Calculated properties

Calculations on Mg4CuIn3 [P4/mmm] with r²SCAN yield a width of the hyperbolic frequency range of 0.00 eV and a mean imaginary part of the interband dielectric function from 800 to 2500 nm of 42.
With r²SCAN, we obtain for intermetallic HfTaNb₃ [Cmcm, no. 63] a width of the hyperbolic frequency range of 0.00 eV and a mean imaginary part of the interband dielectric function from 800 to 2500 nm of 38.
With r²SCAN, we obtain for lanthanum rhodium iridium germanide (La₂Rh₃IrGe₄) [P-4m2, no. 115] a width of the hyperbolic frequency range of 0.00 eV and a mean imaginary part of the interband dielectric function from 800 to 2500 nm of 38.
Calculations on titanium telluride (Ti₅Te) [P-62m, no. 189] with r²SCAN yield a width of the hyperbolic frequency range of 0.00 eV and a mean imaginary part of the interband dielectric function from 800 to 2500 nm of 42.
Calculations on intermetallic Sc₂Pd₂Bi [P4/mbm, no. 127] with r²SCAN yield a width of the hyperbolic frequency range of 0.12 eV and a mean imaginary part of the interband dielectric function from 800 to 2500 nm of 31.
Calculations on intermetallic Mg₅HfIn₆ [Immm, no. 71] with r²SCAN yield a width of the hyperbolic frequency range of 0.00 eV and a mean imaginary part of the interband dielectric function from 800 to 2500 nm of 59.
With r²SCAN, we obtain for BiSc6Se3S2 [C2/m] a width of the hyperbolic frequency range of 0.05 eV and a mean imaginary part of the interband dielectric function from 800 to 2500 nm of 30.
Calculations on LaRhAl3 [I4mm] with r²SCAN yield a width of the hyperbolic frequency range of 0.00 eV and a mean imaginary part of the interband dielectric function from 800 to 2500 nm of 43.
Calculations on intermetallic Ca₄RhAu₂ [R-3m, no. 166] with r²SCAN yield a width of the hyperbolic frequency range of 0.00 eV and a mean imaginary part of the interband dielectric function from 800 to 2500 nm of 40.
With r²SCAN, we obtain for intermetallic La₂PtGa₃ [Fmmm, no. 69] a width of the hyperbolic frequency range of 0.00 eV and a mean imaginary part of the interband dielectric function from 800 to 2500 nm of 36.
With r²SCAN, we obtain for intermetallic TiNiAl₂ [P4/mmm, no. 123] a width of the hyperbolic frequency range of 0.00 eV and a mean imaginary part of the interband dielectric function from 800 to 2500 nm of 41.
With r²SCAN, we obtain for CaPtAs [I41md] a width of the hyperbolic frequency range of 0.00 eV and a mean imaginary part of the interband dielectric function from 800 to 2500 nm of 24.